Simulation summary

Formula	Symmetry	Functional	Remark	Enthalpy of mixing ΔH_mix from the R-3m end members MgZr2 and MgHf2 [meV atom⁻¹]
Mg3HfZr5	Cm	DFT-LDA	doubtful: it includes the strain energy of another functional's geometry	1.803